Simulation summary

Calculations on Fe$_7$Co$_8$Sb (Pm-3m) (pair: Fe Sb) with a learned potential, in random cells that it relaxed and DFT didn't yield an ordering energy by a learned potential, in cells that it relaxed and DFT didn't of 3 meV per atom.